Calculated properties

| crystal | system | theory | remark | transition level above valence band of amorphous InGaZnO4 (+7/+6) [eV] | transition level above valence band of amorphous InGaZnO4 (+5/+4) [eV] |
|---|---|---|---|---|---|
| C on O's site with added H near the interface of amorphous SiO2 on amorphous InGaZnO4 | 6.4 Å into the amorphous InGaZnO4 from interface 2 | HISS | one site in one model; one charge is only metastable; includes a wider rearrangement of the stack; an unsure charge correction; its depth differs with its charge; the same calculation in HSE06 missed its lab check | 6.00 | 5.55 |